DFT results

hexagonal diamond Si(10-10) slab, 6.7 Å film, hydrogen-capped / PBE / distance between the film's outermost nuclei other than H 4.384 Å / shortest distance between two atoms other than H 2.354 Å
orthorhombic SiGe(100) slab [Pmma], 9.9 Å film, hydrogen-capped / PBE / distance between the film's outermost nuclei other than H 7.935 Å / shortest distance between two atoms other than H 2.361 Å